First-principles data

According to PET-OMat-S (machine-learned potential), the Mg-Y-Ag compound MgY2Ag [No. 225] has a lowest ω_opt(Γ) (< 0 if imaginary) of 71.09 cm^-1.

At the HSE06 level, strontium lanthanum gold sulfide (SrLaAuS3) [No. 63] shows a calculated band gap E_g of 2.53 eV.